DFT results

According to PBEsol on r2SCAN+rVV10 geometries, a free-standing (110) slab of tetragonal (P42/nmc) ZrO2 with 6 cation layers (indexed on a 3.6 × 3.6 × 5.2 Å cell, with 2 HCl taken up on each face per 26 Å² cell) (remark: not checked against measurements; it may have no barrier to the lower form; only metastable) has a surface energy (mean of both faces, relative to the crystal and free HCl at 0 K) of -0.02 J/m², an energy relative to the bulk monoclinic (P21/c) phase and free HCl at 0 K of 72.4 meV per cation and an energy change from the bare film (per HCl taken up, negative if favorable) of -1.525 eV.